Calculated properties

According to BLYP, the Rh-Cu-Al compound Rh4CuAl5 in #123 (-2.4% isotropic strain within the (001) plane) (remark: doubtful) has a density of states within about 0.2 eV of the Fermi level of 0.290 states/eV per atom.
According to DFT-PBEsol, yttrium manganese gallium boride (Y2Mn2Ga2B) in #12 (+1% isotropic strain within the (100) plane) has a density of states within about 0.2 eV of the Fermi level of 0.623 states/eV per atom, an energy relative to the unstrained cell of 2.058 meV/atom and a mean in-plane stress, positive in tension of 1.983 GPa.
At the DFT-PBEsol level, Ge5Si5C4 in R3m shows a density of states within about 0.4 eV of the Fermi level of 0.211 states/eV per atom.
According to DFT (LDA), the Ir-Mg-In compound IrMgIn3 in #221 (cell parameters taken from CoMgIn3) has a density of states within about 0.2 eV of the Fermi level of 0.428 states/eV per atom.